Simulation summary

r2SCAN gives the Sn3U(221) surface (Pm-3m) a workfunction of 3.86 eV.

r2SCAN predicts that the WGeAs(001) surface (C2/m) has a workfunction of 5.14 eV.

r2SCAN predicts that the InTh2(312) surface (I4/mcm) has a workfunction of 3.42 eV.

r2SCAN predicts that the (201) surface of Nb2CuSi2 (P4/mbm) has a workfunction of 4.61 eV.

r2SCAN+rVV10 gives the Nb5Ta6(20-1) surface (C2/m) a workfunction of 4.08 eV.

PBEsol gives the (10-10) surface of SrCo2In9 (P6/mmm) (no spin) a workfunction of 3.46 eV.

r2SCAN+rVV10 predicts that the (112) surface of Pd3S (Cmcm) has a workfunction of 5.24 eV.

r2SCAN gives the Chevrel-phase Mo3Te4(2-1-13) surface a workfunction of 5.20 eV.

r2SCAN gives the InNi2Ti2(100) surface (P42/mnm) (spin polarization neglected) a workfunction of 3.85 eV.

r2SCAN gives the W4Ta3(001) surface (I4/mmm) a workfunction of 4.16 eV.

r2SCAN gives the WSc2C2(11-1) surface (C2/c) a workfunction of 3.65 eV.

r2SCAN predicts that the Ga2Fe8Si(31-1) surface (C2/m) has a workfunction of 4.28 eV.

r2SCAN gives the ZnRh4Si2(112) surface (P4/mmm) a workfunction of 4.82 eV.

r2SCAN predicts that the Ir2LaGe2(111) surface (P4/nmm) has a workfunction of 4.06 eV.

PBEsol predicts that the (11-23) surface of Cu2HfGa (P63/mmc) has a workfunction of 4.24 eV.

PBEsol predicts that the Al3IrSc3Si2(10-10) surface (P-62m) has a workfunction of 3.47 eV.

r2SCAN predicts that the half-Heusler ZnNiSb(110) surface (spin polarization neglected) has a workfunction of 4.69 eV.

r2SCAN predicts that the (112) surface of LiSrIn4 (Cmcm) has a workfunction of 3.54 eV.

r2SCAN gives the Tc5Si3(111) surface (I4/mcm) a workfunction of 4.62 eV.

r2SCAN gives the AgY2Te(010) surface (Cmcm) a workfunction of 3.57 eV.

r2SCAN predicts that the SnSc2P(10-10) surface (P63/mmc) has a workfunction of 3.66 eV.

r2SCAN gives the Co3Ta2Si(21-30) surface (P63/mmc) a workfunction of 4.28 eV.

r2SCAN+rVV10 gives the Sn4AgSe8(0001) surface (R-3m) a workfunction of 4.60 eV.

r2SCAN gives the (11-24) surface of Ti6O (P-31c) a workfunction of 3.49 eV.